Simulation summary

Within PBEsol, LiBiTi$_{2}$O$_{6}$ (P4mm) is found to have a harmonic mean of the directional hole effective masses of 0.531 m0.
CsYRuH6 (F-43m) was studied in r2SCAN (remark: doubtful), where its harmonic mean of the directional hole effective masses equals 3.619 m0.
Sr$_{6}$SnO$_{8}$ (Fm$\bar{3}$m) was studied in PBEsol, where its harmonic mean of the directional hole effective masses equals 1.217 m0, its isotropic shear modulus μ (Hill approximation) equals 54.49 GPa, its Hill-averaged Young's modulus equals 136.4 GPa, its elastic stiffness c11 equals 174.0 GPa and its elastic stiffness c12 equals 50.14 GPa.
Na$_{2}$ScBO$_{4}$ (I$\bar{4}$) was studied in PBEsol, where its harmonic mean of the directional hole effective masses equals 4.752 m0, its isotropic shear modulus μ (Hill approximation) equals 33.97 GPa, its Hill-averaged Young's modulus equals 89.51 GPa, its elastic stiffness c11 equals 155.9 GPa and its elastic stiffness c12 equals 44.99 GPa.
Li$_{2}$ThGeSe$_{4}$ (P2/m) was studied in TASK, where its harmonic mean of the directional hole effective masses equals 0.373 m0.
Within HSE06, LiCaYF6 (P3) (remark: doubtful) is found to have a harmonic mean of the directional hole effective masses of 1.825 m0.
Within revTPSS, Hf$_{2}$SnSiO$_{8}$ (I$\bar{4}$m2) (remark: doubtful) is found to have a harmonic mean of the directional hole effective masses of 3.754 m0.
AlGa$_{3}$C$_{2}$O$_{2}$ (Fmm2) was studied in r2SCAN (remark: doubtful), where its harmonic mean of the directional hole effective masses equals 0.527 m0.
Within r2SCAN+rVV10, Pb3Sc4O9 (R-3) is found to have a harmonic mean of the directional hole effective masses of 1.351 m0.
Within OFR2, ScBr2I (Cmcm) (remark: doubtful) is found to have a harmonic mean of the directional hole effective masses of 0.574 m0.
Within AM05, TiPdGe (F-43m) is found to have a harmonic mean of the directional hole effective masses of 0.835 m0, an isotropic shear modulus μ (Hill approximation) of 55.08 GPa, a Hill-averaged Young's modulus of 147.1 GPa, an elastic stiffness c11 of 193.0 GPa and an elastic stiffness c12 of 126.8 GPa.
CaGa$_{2}$Te$_{4}$ (P$\bar{4}$2m) was studied in r2SCAN (remark: doubtful), where its harmonic mean of the directional hole effective masses equals 0.961 m0.